| formula | symmetry | theory | remark | result |
|---|---|---|---|---|
| zirconium disulfide | P6₃mc | r2SCAN + SOC | The undoped crystal's own electrons and holes change the coefficient by 10 μV/K or more up to 10¹⁸ per cm³ at 900 K, and the second set's often at heavier doping and lower temperature too. Those values hang on the gap, and on giving electrons and holes the same relaxation time. r2SCAN usually makes a gap too narrow. HSE06 gives these bands a gap of 1.77 eV | ni at 600 K 1.5e+15 per cm³; ni at 900 K 1.6e+17 per cm³ |
| Ba₂S₃ | I4₁md | r2SCAN + SOC | - | ni at 900 K 6.8e+15 per cm³ |
| eta-Ta₂N₃ | - | r2SCAN + SOC | The undoped crystal's own electrons and holes change the coefficient by 10 μV/K or more up to 10²¹ per cm³ at 300 K, up to 10²¹ at 600 K and up to 10²¹ at 900 K, and the second set's often at heavier doping and lower temperature too. Those values hang on the overlap, and on giving electrons and holes the same relaxation time. r2SCAN can close a real gap. HSE06 gives these bands no gap | ni at room temperature 6.3e+21 per cm³; ni at 600 K 6.3e+21 per cm³; ni at 900 K 6.2e+21 per cm³ |
| Ag₂AuPS₄ | Fmm2 | r2SCAN + SOC | - | ni at 900 K 1.6e+16 per cm³ |